Mn4Fe4Ni [I4/mmm] was studied in PBEsol+DMFT, where its largest paramagnetic-state d-shell local moment at long times equals 1.464 μB and its largest instantaneous d-shell moment m$_{inst}$ equals 2.386 μB.
Within HSE06, Mg2AsP7 [P1] (-1% uniaxial strain along [001]) is found to have an a of 5.141 Å, a b-axis lattice constant of 5.207 Å, a length of lattice vector c of 7.512 Å, a density of 2.842 g/cm³, a mean NN distance of 2.271 Å and a minimum first-shell distance around Mg of 2.590 Å.
Within PET-OMAD-S+D3(BJ) (machine-learned potential), CdHfN2 [P3m1] (on the lattice of ZnHfN2) is found to have an elastic modulus C$_{11}$ of 440.9 GPa, an elastic modulus C$_{12}$ of 239.0 GPa, an elastic modulus C$_{13}$ of 245.9 GPa, an elastic modulus C$_{33}$ of 483.5 GPa and an elastic modulus C$_{44}$ of -175.2 GPa.
trigonal Hf$_3$TaAl$_2$C$_2$ [P$\bar{3}$m1, no. 164] (P$\bar{3}$m1 atomic arrangement with 0% mixed pairs) was studied in r2SCAN, where its electronic DOS in a window of about ±0.4 eV centered on the Fermi energy equals 0.303 states/eV per atom and its E − E(P3m1 ordering) equals 14.57 meV per atom.